DFT results

clean monoclinic ZrO2(-111) surface, surface Zr atom (bonded to 6 O, and to Cl of the adsorbate; 1.3 Å below the adsorbate-free surface's top heavy atom; one of 2 alike) beside reacted SiH3Cl (split into SiH3 (on O) and Cl (on Zr)), surface coverage 0.75 nm⁻² | HSE06 ΔSCF on r²SCAN+rVV10 geometries (remark: its lab check passed, but had no case like this; its calibration, in a metal, may not carry over; other products may be lower; less sure for a transition metal in a compound) | Zr 3d5/2 core ionization energy (relative to the vacuum level of the surface with no adsorbate, calibrated using one experimental peak): 186.83 eV
GaP, Sn substituting for P, charge +1, spin 1, about C3v symmetry, nucleus: Ga with 4 P at 2.35 to 2.38 Å, 5.98 Å from the atom with the most spin, mean of 6 alike | HSE06 hybrid DFT (remark: the ground state is unsure; the isotropic part lacks core polarization) | smallest-magnitude principal value of the ⁶⁹Ga hyperfine tensor: 0.73 MHz | gallium-69 hyperfine parameter along the principal axis of second-strongest coupling: 1.04 MHz | largest-magnitude principal value of the ⁶⁹Ga hyperfine tensor: 10.9 MHz
amorphous InGaZnO4 with 6.9 OH per nm², band of the O-H stretch of hydrogen-bonded OH bonded to two Zn (one mode per cell) at the reacting site after the step O-SiH3* + H2O → O-SiH2(OH)* + H2 (earlier: SiH3(NiPr2) binds at O-H and loses NiPr2 as HNiPr2), 1.2 nm² cell | rev-vdW-DF2 (remark: such values missed their lab check in r2SCAN+rVV10; one small patch, and a learned potential made the glass; the product may have lower forms) | harmonic frequency ω: 3495 cm-1
diamond cubic Si in Fd-3m, Au on Si's site next to Se on Si's site, charge 0, spin 1/2, about Cs symmetry | r²SCAN on HSE06 geometries (remark: sensitive to the k-mesh) | sum of Au atomic spin populations: 0.19 electrons | sum of Se atomic spin populations: 0.01 electrons | sum of Si atomic spin populations: 0.80 electrons